Computed values

[PET-MAD-S 1.6 (machine-learned potential)] monoclinic Ti2SiGe (100) (C2/m), t_film = 4.3 Å: surface energy = 1.1 J m⁻²
[rev-vdW-DF2] orthorhombic BN (Fmm2): frequency of the lowest Γ-point optical mode (negative values denote imaginary frequencies) = 743.2 cm⁻¹
[MACE-MPA-0+D3(BJ) (machine-learned potential)] Sn3Ge3N8 (R-3m), neutral Sn vacancy, 28-atom cell, from the pure elements: defect formation enthalpy ΔHf = 6.0 eV
[PBE] trigonal CdMgTe2 (11-20) (P3m1), t_film = 9.3 Å: valence band maximum below the vacuum level = 5.7 eV
[PBE] hexagonal Ge3Si3N8 (P-6), Ge_Si (q = 0), supercell size: 28 atoms, reference: pure elements: defect formation enthalpy ΔHf = 2.4 eV
[rev-vdW-DF2] trigonal MoTiSe2Te2 (P3m1), Se_Mo (q = 0), periodic cell with 24 atoms: near-Fermi-level density of states (DOS, window half-width ≈ 0.4 eV) = 0.623 states/eV per atom
[MACE-MPA-0+D3(BJ) (machine-learned potential)] rhombohedral CdCl2 (R-3m), 2D sheet, 2L: cleaving energy = 0.2 J m⁻²
[PBEsol] MnCo (P-6m2), (11-20) surface, 7.3 Å film (remark: doubtful): ⟨dNN⟩ = 2.328 Å, distance between the top and bottom atomic planes of the slab = 5.917 Å, separation of the closest pair of atoms = 2.314 Å
[PBE] orthorhombic NbPb2ScO6 (Amm2), V_Pb (q = 0), supercell size: 30 atoms, reference: pure elements: defect formation enthalpy ΔHf = 4.4 eV
[PBEsol] dhcp Co (P6_3/mmc): net magnetization = 1.6 μB/atom [expt.: Co (phase not stated): saturation moment per atom 1.72 μB (at absolute zero)]
[PET-MAD-S 1.6 (machine-learned potential)] vacancy-ordered double perovskite TiCs2Cl6 (111), t_film = 5.9 Å: surface energy = 0.1 J m⁻²
[SevenNet-l3i5 (machine-learned potential)] trigonal PbSbAsO6 (P312): transverse elastic wave velocity in the polycrystal = 2.635 km/s, ΘD (elastic) = 361.5 K
[PET-MAD-S 1.6 (machine-learned potential)] tetragonal Zn3P2, Li_i (q = 0), 40-site supercell, μ_P at the P-rich limit: defect formation enthalpy ΔHf = -0.8 eV
[mBJ] scheelite-type YAsO4, Ca_Y, 1/4 substitution: M_tot per cell = 1 μB, highest spin moment of any atom = 0.132 μB
[PBEsol+D3] wurtzite AlN (P63mc), Zn substituting for Al, 5.56% Zn (remark: doubtful: a missing or small moment may come from starting with too little spin, or none): M_tot per cell = 0.000 μB, highest spin moment of any atom = 0.000 μB
[rSCAN] gamma AlTi, B_Al, with 25% boron: near-Fermi-level density of states (DOS, window half-width ≈ 0.4 eV) = 0.725 states/eV per atom
[PBEsol] ZrTi2GeO8 (Pm): CBM effective mass = 1.65 m0
[PET-OMat-S (machine-learned potential)] cubic In (001) (Im-3m), t_film = 13.3 Å: surface energy = 0.4 J m⁻² [expt.: In (I4/mmm): mean surface energy 0.63 J/m² (generally measured just below the melting point)]
[HSE06] trigonal Al3In3P2Sb4 (P3m1): computed energy gap between occupied and unoccupied states = 0.065 eV
[PBEsol] wurtzite BeTe, V_Be (q = 0), periodic cell with 48 atoms: average outward breathing displacement of the defect's nearest neighbours = -0.076 Å, maximum host-atom displacement Δr_max = 0.101 Å
[LDA] ScTaRu2 (Fm-3m), (110) surface, 8.9 Å film (remark: doubtful: it includes the strain energy of another functional's geometry): surface energy = 2.8 J m⁻²
[LAK] orthorhombic PtRu2Pd3Si3 (Amm2) (remark: doubtful: it includes the strain energy of another functional's geometry): ΔE_mix vs. P-62m PdRuSi and P-62m PdPtSi = -7.125 meV atom⁻¹
[PBE] trigonal TiHfN2 (P-3m1), C_N, with 25% carbon: near-Fermi-level density of states (DOS, window half-width ≈ 0.4 eV) = 0.330 states/eV per atom
[PBE] monoclinic BiPd3SbSe2 (C2/m): mean interatomic distance between bismuth and its 6 nearest neighbouring atoms = 3.031 Å, mean interatomic distance between antimony and its 6 nearest neighbouring atoms = 2.784 Å
[PBE] cubic GaReBe4 (F-43m), Al_Ga, 1/4 substitution (remark: doubtful: it includes the strain energy of another functional's geometry): substitution energy = -0.9 eV
[PET-OMat-S (machine-learned potential)] fcc La (001) (Fm-3m), t_film = 10.3 Å: surface energy = 0.6 J m⁻²
[SevenNet-l3i5 (machine-learned potential)] zinc-blende TaC: ΔHf = -0.1 eV/atom [expt.: TaC (Fm-3m): formation enthalpy -34 kcal/mol (298 K)]
[PET-MAD-S 1.6 (machine-learned potential)] orthorhombic Al2BN3 (Amm2) (remark: doubtful: it includes the strain energy of another functional's geometry): ΔHf = -1.1 eV/atom
[SevenNet-0 (machine-learned potential)] tetragonal ZrHfO4 (I4_1/a), V_O (q = 0), supercell size: 24 atoms, reference: pure elements: defect formation enthalpy ΔHf = 6.4 eV
[PBEsol] In4GaAs2Sb3 (Cm): volume = 31 Å^3/atom
[PBEsol] tetragonal SnP (110), t_film = 8.1 Å: ⟨dNN⟩ = 2.624 Å, distance between the top and bottom atomic planes of the slab = 5.489 Å, separation of the closest pair of atoms = 2.620 Å
[RPBE] orthorhombic Al2GaN3 (100) (Cmc2_1), t_film = 14.1 Å (remark: doubtful: it includes the strain energy of another functional's geometry): surface energy = 2.3 J m⁻²